DFT (PBEsol) run on orthorhombic Ni₂AlRu₆Nb₃ (space group Immm) finished: calculated bandgap = 0.00 eV